* elementary step CCN* → C2* + N* at the Al/Ni-terminated (110) surface of NiAl: harmonic transition-state theory on r2SCAN+rVV10//rev-vdW-DF2 (remark: the same calculation in rev-vdW-DF2 missed its lab check on barriers) log10 of the rate constant of the forward reaction in s⁻¹ at 200 °C -6.3, log10 of the rate constant of the forward reaction in s⁻¹ at 300 °C -3.1, log10 of the rate constant of the forward reaction in s⁻¹ at 400 °C -0.9, log10(k_rev/s⁻¹) at 300 °C, per site at unit coverages -7.1
* CNH* → NH* + C* on Ru(0001): harmonic transition-state theory on r2SCAN+rVV10//rev-vdW-DF2 (remark: the same calculation in rev-vdW-DF2 missed its lab check on barriers) log10 of the rate constant of the forward reaction in s⁻¹ at 200 °C 2.8, log10 of the rate constant of the forward reaction in s⁻¹ at 300 °C 4.5, log10 of the rate constant of the forward reaction in s⁻¹ at 400 °C 5.7, log10(k_rev/s⁻¹) at 300 °C, per site at unit coverages -4.8
* H* + MoO2Cl2* → HCl* + MoO2Cl* on Si-terminated tetragonal MoSi2(112): harmonic transition-state theory on rev-vdW-DF2 (remark: this method missed its lab check on barriers; a lower path, on which other bonds change too, may exist; only an estimate, as no saddle converged) log₁₀(k1/s⁻¹), forward step, per site with θ = 1 for each adsorbed reactant, T = 200 °C -8.9, log₁₀(k1/s⁻¹), forward step, per site with θ = 1 for each adsorbed reactant, T = 300 °C -5.0, log₁₀(k1/s⁻¹), forward step, per site with θ = 1 for each adsorbed reactant, T = 400 °C -2.2
* reaction Mo(C6H6)* + O* → Mo(cyclo[CCHCHCHCHCH])* + OH* on Mo(110): harmonic transition-state theory on optB88-vdW//rev-vdW-DF2 (remark: the same calculation in rev-vdW-DF2 missed its lab check on barriers) log₁₀(k1/s⁻¹), forward step, per site with θ = 1 for each adsorbed reactant, T = 200 °C -3.0, log₁₀(k1/s⁻¹), forward step, per site with θ = 1 for each adsorbed reactant, T = 300 °C -0.3, log₁₀(k1/s⁻¹), forward step, per site with θ = 1 for each adsorbed reactant, T = 400 °C 1.7, log10(k_rev/s⁻¹) at 300 °C, per site at unit coverages 6.2
* the reaction Si(CH3)2(CHCH2)* → Si(CH3)(CHCH2)* + CH3* on Cu(111): harmonic transition-state theory on r2SCAN+rVV10//rev-vdW-DF2 (remark: the same calculation in rev-vdW-DF2 missed its lab check on barriers) log10 of the rate constant of the forward reaction in s⁻¹ at 200 °C -0.2, log10 of the rate constant of the forward reaction in s⁻¹ at 300 °C 2.2, log10 of the rate constant of the forward reaction in s⁻¹ at 400 °C 3.8, log10(k_rev/s⁻¹) at 300 °C, per site at unit coverages 8.4
* the reaction CH2CCHC* → CHCCHC* + H* on Ni/Si-terminated NiSi(010) (axes b < a < c): harmonic transition-state theory on RPBE//rev-vdW-DF2 (remark: the surface itself rearranges) log10 of the rate constant of the forward reaction in s⁻¹ at 200 °C 0.9, log10 of the rate constant of the forward reaction in s⁻¹ at 300 °C 3.0, log10 of the rate constant of the forward reaction in s⁻¹ at 400 °C 4.6, log10(k_rev/s⁻¹) at 300 °C, per site at unit coverages 8.0
* step Co(c-CCHCHCHCH)(CO)2(ad) → Co(CO)2(ad) + c-CCHCHCHCH(ad) at the Al/Co-terminated (110) face of CoAl: harmonic transition-state theory on rev-vdW-DF2 (remark: this method missed its lab check on barriers; no saddle, and the path may rise further) log10 of the rate constant of the forward reaction in s⁻¹ at 200 °C -1.5, log10 of the rate constant of the forward reaction in s⁻¹ at 300 °C 1.1, log10 of the rate constant of the forward reaction in s⁻¹ at 400 °C 3.0, log10(k_rev/s⁻¹) at 300 °C, per site at unit coverages 6.3
* elementary step CH2NH* → CHNH* + H* at the Al/Rh-terminated (110) surface of RhAl: harmonic transition-state theory on rev-vdW-DF2 (remark: this method missed its lab check on barriers) log10 of the rate constant of the forward reaction in s⁻¹ at 200 °C 11.0, log10 of the rate constant of the forward reaction in s⁻¹ at 300 °C 11.3, log10 of the rate constant of the forward reaction in s⁻¹ at 400 °C 11.6, log10(k_rev/s⁻¹) at 300 °C, per site at unit coverages 7.7, reactive sticking coefficient at 300 °C (log10) 0.0
* fragmentation Ta(NH2)F2(a) → TaF2(a) + NH2(a) on (10-11)-oriented ε-TaN with nitrogen termination: harmonic transition-state theory on r2SCAN+rVV10//rev-vdW-DF2 (remark: the same calculation in rev-vdW-DF2 missed its lab check on barriers) log10 of the rate constant of the forward reaction in s⁻¹ at 200 °C 6.6, log10 of the rate constant of the forward reaction in s⁻¹ at 300 °C 7.7, log10 of the rate constant of the forward reaction in s⁻¹ at 400 °C 8.5, log10(k_rev/s⁻¹) at 300 °C, per site at unit coverages 5.6
* SiI3CH2CHCH2* → SiI2CH2CHCH2* + I* on the Si-terminated NiSi2(111) surface: harmonic transition-state theory on r2SCAN+rVV10//rev-vdW-DF2 (remark: the same calculation in rev-vdW-DF2 missed its lab check on barriers) log10 of the rate constant of the forward reaction in s⁻¹ at 200 °C 6.6, log10 of the rate constant of the forward reaction in s⁻¹ at 300 °C 7.7, log10 of the rate constant of the forward reaction in s⁻¹ at 400 °C 8.5, log10(k_rev/s⁻¹) at 300 °C, per site at unit coverages -3.6, reactive sticking coefficient at 300 °C (log10) -0.3
* the reaction Ir(C2H4)(acac)* → Ir(acac)* + C2H4* on Ir(111), acac: acetylacetonate: harmonic transition-state theory on rev-vdW-DF2 (remark: this method missed its lab check on barriers; the barrier may be too low, as DFT didn't follow the whole path) log10 of the rate constant of the forward reaction in s⁻¹ at 200 °C 4.3, log10 of the rate constant of the forward reaction in s⁻¹ at 300 °C 5.8, log10 of the rate constant of the forward reaction in s⁻¹ at 400 °C 6.8, log10(k_rev/s⁻¹) at 300 °C, per site at unit coverages 7.4
* CH3N* dissociation to CH3* + N* on Si-terminated IrSi(011) (cell axes ordered b < a < c): harmonic transition-state theory on rev-vdW-DF2 (remark: this method missed its lab check on barriers) log10 of the rate constant of the forward reaction in s⁻¹ at 200 °C -8.3, log10 of the rate constant of the forward reaction in s⁻¹ at 300 °C -4.5, log10 of the rate constant of the forward reaction in s⁻¹ at 400 °C -1.9, log10(k_rev/s⁻¹) at 300 °C, per site at unit coverages -4.7
* the reaction CH3CHC* → CH2CHC* + H* on Si-terminated Mo3Si(110): harmonic transition-state theory on r2SCAN+rVV10//rev-vdW-DF2 (remark: the same calculation in rev-vdW-DF2 missed its lab check on barriers) log10 of the rate constant of the forward reaction in s⁻¹ at 200 °C 2.3, log10 of the rate constant of the forward reaction in s⁻¹ at 300 °C 4.2, log10 of the rate constant of the forward reaction in s⁻¹ at 400 °C 5.5, log10(k_rev/s⁻¹) at 300 °C, per site at unit coverages 6.1
* the reaction CH3CN* + O* → CH2CN* + OH* on Ni(111): harmonic transition-state theory on r2SCAN+rVV10//rev-vdW-DF2 (remark: the same calculation in rev-vdW-DF2 missed its lab check on barriers) log₁₀(k1/s⁻¹), forward step, per site with θ = 1 for each adsorbed reactant, T = 200 °C 1.1, log₁₀(k1/s⁻¹), forward step, per site with θ = 1 for each adsorbed reactant, T = 300 °C 3.2, log₁₀(k1/s⁻¹), forward step, per site with θ = 1 for each adsorbed reactant, T = 400 °C 4.6, log10(k_rev/s⁻¹) at 300 °C, per site at unit coverages 5.6
* NHNH_ad → 2 NH_ad on W(110): harmonic transition-state theory on RPBE//rev-vdW-DF2 log10 of the rate constant of the forward reaction in s⁻¹ at 200 °C 12.0, log10 of the rate constant of the forward reaction in s⁻¹ at 300 °C 12.2, log10 of the rate constant of the forward reaction in s⁻¹ at 400 °C 12.4, log10(k_rev/s⁻¹) at 300 °C, per site at unit coverages -10.6, reactive sticking coefficient at 300 °C (log10) 0.0
* the reaction Ru(CO)* → Ru* + CO* on Ru/Si-terminated CsCl-type RuSi(110): harmonic transition-state theory on RPBE//rev-vdW-DF2 log10 of the rate constant of the forward reaction in s⁻¹ at 200 °C 5.0, log10 of the rate constant of the forward reaction in s⁻¹ at 300 °C 6.3, log10 of the rate constant of the forward reaction in s⁻¹ at 400 °C 7.1, log10(k_rev/s⁻¹) at 300 °C, per site at unit coverages 8.7
* reaction Al(N(CH3)2)2(iPr-amd)* → Al(N(CH3)2)(iPr-amd)* + N(CH3)2* on Al-terminated θ-CuAl2(001), iPr-amd: N,N'-diisopropylacetamidinate: harmonic transition-state theory on optB88-vdW//rev-vdW-DF2 (remark: the same calculation in rev-vdW-DF2 missed its lab check on barriers) log10 of the rate constant of the forward reaction in s⁻¹ at 200 °C 6.7, log10 of the rate constant of the forward reaction in s⁻¹ at 300 °C 7.8, log10 of the rate constant of the forward reaction in s⁻¹ at 400 °C 8.6, log10(k_rev/s⁻¹) at 300 °C, per site at unit coverages 4.9, reactive sticking coefficient at 300 °C (log10) 0.0
* dissociation step CH3C(ad) → CH3(ad) + C(ad) on RhSi(011) with silicon termination (MnP-type unit cell with b < a < c): harmonic transition-state theory on optB88-vdW//rev-vdW-DF2 (remark: the same calculation in rev-vdW-DF2 missed its lab check on barriers) log10 of the rate constant of the forward reaction in s⁻¹ at 200 °C -5.7, log10 of the rate constant of the forward reaction in s⁻¹ at 300 °C -2.4, log10 of the rate constant of the forward reaction in s⁻¹ at 400 °C 0.0, log10(k_rev/s⁻¹) at 300 °C, per site at unit coverages -2.3
* HN(CH3)2* → CH3NHCH2* + H* on Co(0001): harmonic transition-state theory on rev-vdW-DF2 (remark: this method missed its lab check on barriers) log10 of the rate constant of the forward reaction in s⁻¹ at 200 °C 5.0, log10 of the rate constant of the forward reaction in s⁻¹ at 300 °C 6.3, log10 of the rate constant of the forward reaction in s⁻¹ at 400 °C 7.3, log10(k_rev/s⁻¹) at 300 °C, per site at unit coverages 4.9, reactive sticking coefficient at 300 °C (log10) -1.6
* reaction of TiF2* with H* to form TiF* and HF* on Si-terminated C49-TiSi2(021) (cell with a < c < b): harmonic transition-state theory on rev-vdW-DF2 (remark: this method missed its lab check on barriers; the surface itself rearranges; the saddle is only one stage's, and another may be higher; DFT didn't follow the whole path) log₁₀(k1/s⁻¹), forward step, per site with θ = 1 for each adsorbed reactant, T = 200 °C -4.4, log₁₀(k1/s⁻¹), forward step, per site with θ = 1 for each adsorbed reactant, T = 300 °C -1.2, log₁₀(k1/s⁻¹), forward step, per site with θ = 1 for each adsorbed reactant, T = 400 °C 1.0
* scission of CH3CH2CH2CH3* into CH3CH2CH2CH2* and H* on γ-TiAl(110) terminated by Al: harmonic transition-state theory on RPBE//rev-vdW-DF2 (remark: the reactant is unbound in this method, so this means little) log10 of the rate constant of the forward reaction in s⁻¹ at 200 °C -5.6, log10 of the rate constant of the forward reaction in s⁻¹ at 300 °C -2.6, log10 of the rate constant of the forward reaction in s⁻¹ at 400 °C -0.4
* bond scission in CH3CH2CH2CH* yielding CH3CH2CH2C* + H* on Si-terminated HfSi(210) (axes chosen so that b < c < a): harmonic transition-state theory on optB88-vdW//rev-vdW-DF2 (remark: the same calculation in rev-vdW-DF2 missed its lab check on barriers) log10 of the rate constant of the forward reaction in s⁻¹ at 200 °C 2.8, log10 of the rate constant of the forward reaction in s⁻¹ at 300 °C 4.6, log10 of the rate constant of the forward reaction in s⁻¹ at 400 °C 6.0, log10(k_rev/s⁻¹) at 300 °C, per site at unit coverages 6.8
* the reaction C2H6* → C2H5* + H* on Hf/N-terminated HfN(100): harmonic transition-state theory on optB88-vdW//rev-vdW-DF2 (remark: the same calculation in rev-vdW-DF2 missed its lab check on barriers; the program warned about an electronic state) log10 of the rate constant of the forward reaction in s⁻¹ at 200 °C 0.0, log10 of the rate constant of the forward reaction in s⁻¹ at 300 °C 2.0, log10 of the rate constant of the forward reaction in s⁻¹ at 400 °C 3.5, log10(k_rev/s⁻¹) at 300 °C, per site at unit coverages -1.2, reactive sticking coefficient at 300 °C (log10) -9.7
* reaction NH2* + NH* → NH3* + N* on Mo/N-terminated β-Mo2N(001): harmonic transition-state theory on rev-vdW-DF2 (remark: this method missed its lab check on barriers) log₁₀(k1/s⁻¹), forward step, per site with θ = 1 for each adsorbed reactant, T = 200 °C 3.3, log₁₀(k1/s⁻¹), forward step, per site with θ = 1 for each adsorbed reactant, T = 300 °C 5.0, log₁₀(k1/s⁻¹), forward step, per site with θ = 1 for each adsorbed reactant, T = 400 °C 6.2
* TiF3* → TiF2* + F* on the Al-terminated Al3Ti(110) surface: harmonic transition-state theory on optB88-vdW//rev-vdW-DF2 (remark: the same calculation in rev-vdW-DF2 missed its lab check on barriers) log10 of the rate constant of the forward reaction in s⁻¹ at 200 °C 6.2, log10 of the rate constant of the forward reaction in s⁻¹ at 300 °C 7.4, log10 of the rate constant of the forward reaction in s⁻¹ at 400 °C 8.3, log10(k_rev/s⁻¹) at 300 °C, per site at unit coverages 10.9
* CH3NC(CH3)NCH2* → CH3NC(CH3)NCH* + H* on the Al-terminated RuAl(100) surface: harmonic transition-state theory on rev-vdW-DF2 (remark: this method missed its lab check on barriers) log10 of the rate constant of the forward reaction in s⁻¹ at 200 °C -0.6, log10 of the rate constant of the forward reaction in s⁻¹ at 300 °C 1.9, log10 of the rate constant of the forward reaction in s⁻¹ at 400 °C 3.6, log10(k_rev/s⁻¹) at 300 °C, per site at unit coverages 8.5, reactive sticking coefficient at 300 °C (log10) 0.0
* AlBrCl3* → AlCl3* + Br* on the Al-terminated Al3Ta(110) surface: harmonic transition-state theory on r2SCAN+rVV10//rev-vdW-DF2 (remark: the same calculation in rev-vdW-DF2 missed its lab check on barriers) log10 of the rate constant of the forward reaction in s⁻¹ at 200 °C 12.0, log10 of the rate constant of the forward reaction in s⁻¹ at 300 °C 12.0, log10 of the rate constant of the forward reaction in s⁻¹ at 400 °C 12.0, log10(k_rev/s⁻¹) at 300 °C, per site at unit coverages 9.0
* elementary step Al(Me-AMD)I* → AlI* + Me-AMD* over the Al–Sc-terminated (111) surface of Al3Sc, Me-amd: N,N'-dimethylacetamidinate: harmonic transition-state theory on r2SCAN+rVV10//rev-vdW-DF2 (remark: the same calculation in rev-vdW-DF2 missed its lab check on barriers; DFT didn't follow the whole path) log10 of the rate constant of the forward reaction in s⁻¹ at 200 °C 5.0, log10 of the rate constant of the forward reaction in s⁻¹ at 300 °C 6.0, log10 of the rate constant of the forward reaction in s⁻¹ at 400 °C 6.7, log10(k_rev/s⁻¹) at 300 °C, per site at unit coverages 8.9
* H* + WCl5* → HCl* + WCl4* on Si-terminated tetragonal WSi2(112): harmonic transition-state theory on rev-vdW-DF2 (remark: this method missed its lab check on barriers; close to its periodic image, so may depend on the cell's size; only an estimate, as no saddle converged; a reactant or product has no intact minimum) log₁₀(k1/s⁻¹), forward step, per site with θ = 1 for each adsorbed reactant, T = 200 °C -6.9, log₁₀(k1/s⁻¹), forward step, per site with θ = 1 for each adsorbed reactant, T = 300 °C -3.3, log₁₀(k1/s⁻¹), forward step, per site with θ = 1 for each adsorbed reactant, T = 400 °C -0.7
* reaction cyclo[CH(SiI2)CHCHCHCH]* → (Cp)* + SiI2* on Co/Si-terminated CoSi(100): harmonic transition-state theory on RPBE//rev-vdW-DF2 (remark: a bond is so stretched that an adsorbate may be little more than its pieces; the barrier may be far too high, as the path may not begin at the reactant's lowest pose) log10 of the rate constant of the forward reaction in s⁻¹ at 200 °C 6.0, log10 of the rate constant of the forward reaction in s⁻¹ at 300 °C 7.3, log10 of the rate constant of the forward reaction in s⁻¹ at 400 °C 8.3
* decomposition IrCl* ⟶ Ir* + Cl* over Al/Ir-terminated IrAl(110): harmonic transition-state theory on r2SCAN+rVV10//rev-vdW-DF2 (remark: the same calculation in rev-vdW-DF2 missed its lab check on barriers) log10 of the rate constant of the forward reaction in s⁻¹ at 200 °C 5.5, log10 of the rate constant of the forward reaction in s⁻¹ at 300 °C 6.7, log10 of the rate constant of the forward reaction in s⁻¹ at 400 °C 7.6, log10(k_rev/s⁻¹) at 300 °C, per site at unit coverages 11.9